DFT results

Crystal	Symmetry	Case	Functional	Remark	Result
YZrCu<sub>2</sub>	Fm-3m, no. 225	-	HSE06	-	density of states within about 0.2 eV of the Fermi level 0.678 states/eV per atom; spin polarisation near the Fermi level 24.38 %; largest spin moment on one atom 0.683 μB
TiAl3-type Pd3In	I4/mmm	+1% biaxial strain in the (110) plane	HSE06	-	density of states within about 0.2 eV of the Fermi level 0.278 states/eV per atom; mean Fermi velocity 9.261 10⁵ m/s; energy relative to the unstrained cell 1.952 meV/atom; mean in-plane stress, positive in tension 1.890 GPa
ScPdZnSn	F-43m, no. 216	-	MS-PBEl	-	density of states within about 0.2 eV of the Fermi level 0.432 states/eV per atom; mean Fermi velocity 6.580 10⁵ m/s
RhCo<sub>4</sub>	R-3m, no. 166	-	PBEsol	-	density of states within about 0.2 eV of the Fermi level 1.273 states/eV per atom; spin polarisation near the Fermi level -39.56 %; shear modulus (Hill average) 118.4 GPa; Young's modulus (Hill average) 304.9 GPa; elastic constant C11 432.6 GPa; elastic constant C12 159.7 GPa
CdCoNiPb	F-43m	-	LDA	-	density of states within about 0.2 eV of the Fermi level 0.921 states/eV per atom; mean Fermi velocity 3.464 10⁵ m/s; spin polarisation near the Fermi level -10.53 %; largest spin moment on one atom 0.176 μB
Hf4AlSnC2	P-6m2	-	r2SCAN+SOC	-	density of states within about 0.2 eV of the Fermi level 0.294 states/eV per atom
ZrTiSi	P-62m, no. 189	-	HSE06	-	density of states within about 0.2 eV of the Fermi level 0.403 states/eV per atom
La<sub>2</sub>RhAu	Amm2, no. 38	-	PBEsol	-	density of states within about 0.2 eV of the Fermi level 0.638 states/eV per atom; mean Fermi velocity 4.580 10⁵ m/s; shear modulus (Hill average) 22.18 GPa; Young's modulus (Hill average) 60.93 GPa; Drude plasma energy (mean over directions) 4.136 eV; resistivity times mean free path, ρλ (mean over directions) 15.40 10⁻¹⁶ Ω m²
TiMoS<sub>4</sub>	R3m, no. 160	uniaxially strained by -2.4% along [1-100]	r2SCAN+D3(BJ)	-	density of states within about 0.2 eV of the Fermi level 0.226 states/eV per atom; energy relative to the unstrained cell 5.813 meV/atom; uniaxial stress, positive in tension -4.303 GPa
GaAuBi<sub>2</sub>	R3m, no. 160	-	r2SCAN-L	-	density of states within about 0.2 eV of the Fermi level 0.541 states/eV per atom; mean Fermi velocity 5.607 10⁵ m/s
MoP2	Cmc21	+2% biaxial strain in the (100) plane, other dimensions held	LDA	-	density of states within about 0.2 eV of the Fermi level 0.167 states/eV per atom; energy relative to the unstrained cell 16.54 meV/atom; mean in-plane stress, positive in tension 9.023 GPa
Hf<sub>2</sub>Ta<sub>2</sub>CN	Cmmm, no. 65	-	HSE06	-	density of states within about 0.2 eV of the Fermi level 0.331 states/eV per atom
CdCuOS	P4/nmm, no. 129	-	HSE03	doubtful: it relaxed to a cell whose proportions differ from the given one's by over 8%	density of states within about 0.2 eV of the Fermi level 0.166 states/eV per atom
TiS	P6<sub>3</sub>/mmc, no. 194	-2.4% (10-10) biaxial strain, out-of-plane dimension fixed	r2SCAN	doubtful: the average over energy may be far from the value at the Fermi level itself, and can even change the other way	density of states within about 0.2 eV of the Fermi level 0.593 states/eV per atom
NiAl<sub>3</sub>	Cmcm, no. 63	-	HSE06	-	density of states within about 0.2 eV of the Fermi level 0.187 states/eV per atom
CaLuSeS	R3m, no. 160	-	optB88-vdW	-	density of states within about 0.2 eV of the Fermi level 0.343 states/eV per atom; mean Fermi velocity 6.271 10⁵ m/s
W<sub>2</sub>Rh	Fd-3m, no. 227	fixed Cr<sub>2</sub>Rh cell	LDA	-	density of states within about 0.2 eV of the Fermi level 0.528 states/eV per atom
PdGa5	P-62m	-	WC	doubtful	density of states within about 0.2 eV of the Fermi level 0.342 states/eV per atom
V<sub>4</sub>InGaC<sub>2</sub>	P-6m2, no. 187	-	PBEsol	-	density of states within about 0.2 eV of the Fermi level 0.587 states/eV per atom; shear modulus (Hill average) 124.3 GPa; Young's modulus (Hill average) 303.0 GPa; elastic constant C11 345.1 GPa; elastic constant C12 84.26 GPa; elastic constant C13 113.0 GPa
Nd<sub>2</sub>AuZnSi<sub>2</sub>	P-6m2, no. 187	-	HSE03	doubtful: the cell isn't fully relaxed	density of states within about 0.2 eV of the Fermi level 0.399 states/eV per atom; spin polarisation near the Fermi level 30.40 %; largest spin moment on one atom 3.216 μB
NiCuSb2	P-3m1	+2% biaxial strain in the (11-20) plane, other dimensions held	HSE06	-	density of states within about 0.2 eV of the Fermi level 0.285 states/eV per atom; mean Fermi velocity 9.180 10⁵ m/s; energy relative to the unstrained cell 9.087 meV/atom; mean in-plane stress, positive in tension 3.719 GPa
LaCuO3	R-3c	-	MS-PBEl	-	density of states within about 0.2 eV of the Fermi level 0.245 states/eV per atom
BaRuCoAs<sub>2</sub>	I-4m2, no. 119	-	r2SCAN+SOC	-	density of states within about 0.2 eV of the Fermi level 0.427 states/eV per atom
YAg<sub>2</sub>Zn<sub>2</sub>	I4/mmm, no. 139	ε<sub>biax</sub> = +2.4% in the (110) plane	r2SCAN+D3(BJ)-ATM+SOC	-	density of states within about 0.2 eV of the Fermi level 0.502 states/eV per atom